A 2D form of NbS2Se2Sn (No. 12) (1 layer) was studied in SCAN+rVV10, where its work function Φ equals 5.58 eV.
The (1 1 0) face of C2Ge3 (No. 44) (4.9 Å film) was studied in DFT (r2SCAN), where its work function Φ equals 4.67 eV.